[PBEsol] CaPtSi [P4/nmm]: cell volume per atom = 20 Å³ per atom
[HSEsol] rhombohedral Sn4SiGe3 [R3m, no. 160]: electronic DOS in a window of about ±0.2 eV centered on the Fermi energy = 0.050 states/eV per atom
[r²SCAN+rVV10] hexagonal Cd3AlB8 [P6/mmm, no. 191]: theoretical VBM–CBM gap = 0.0 eV
[rVV10] tetragonal La5Cu [P4/mmm, no. 123]: electronic DOS in a window of about ±0.4 eV centered on the Fermi energy = 1.518 states/eV per atom
[RPA@PBEsol] trigonal AgZn2 [P-3m1, no. 164] (remark: doubtful: it includes the strain energy of another functional's geometry): formation enthalpy = 0.0 eV per atom
[r2SCAN] trigonal discandium carbide [P-3m1, no. 164], (0001)-plane biaxial strain: +1%: cell volume per atom = 18 Å³ per atom
[r2SCAN] hexagonal Ti2S [P63/mmc, no. 194]: mass per unit volume = 4.405 g cm⁻³, mean nearest-neighbour distance = 2.467 angstrom, cell length a = 3.203 angstrom, c-axis lattice parameter = 10.84 angstrom, S-site bond length averaged over the 6 nearest neighbours = 2.467 angstrom [experiment: Ti2S (Pnnm): density = 4.8 g/cm³]
[LDA] monoclinic ScInW2N6 [Pm, no. 6]: cell volume per atom = 14 Å³ per atom
[PBEsol] orthorhombic MgRuO4 [Pnc2, no. 30] (remark: without LO-TO splitting): highest phonon wavenumber at q = 0 (without LO–TO splitting) = 721 cm⁻¹
[LDA] rock-salt PbSe [Fm-3m], +3% shear strain between [110] and [001]: theoretical VBM–CBM gap = 0.0 eV [experiment: unstrained PbSe (halite, Fm-3m): band gap = 0.27 eV]
[BEEF-vdW] Au2CdSiSeTe3 [Cm] (remark: doubtful: the gap is so narrow that the bands may be inverted): orientationally averaged effective hole mass (harmonic average) = 0.135 m0
[r2SCAN] rhombohedral Mg2CdHg4S7 [R3m, no. 160], (0001)-plane biaxial strain: +1.5%, cell clamped out of plane: lowest zone-center optical phonon frequency (negative if imaginary) = 17.62 cm⁻¹
[MS2] Na2InSbI5Br [P1] (remark: doubtful: it includes the strain energy of another functional's geometry): ΔH_mix relative to Na2InSbI6 (R3) and Na2InSbBr6 (R3) = 4.528 meV per atom
[PBEsol] TeSeO6 [Pnn2] (remark: doubtful): mean electronic dielectric constant ε∞ = 4.729, mean long-wavelength refractive index = 2.175
[PBEsol] cubic Pt7Pd [Fm-3m, no. 225]: VRH Poisson's ratio = 0.385, polycrystalline longitudinal elastic wave velocity vl = 4.266 km s⁻¹, transverse acoustic velocity vT in polycrystalline form = 1.847 km s⁻¹, elastic Debye temperature θD = 252.1 K
[N12] CaRhZn [Imma]: electronic DOS in a window of about ±0.2 eV centered on the Fermi energy = 0.508 states/eV per atom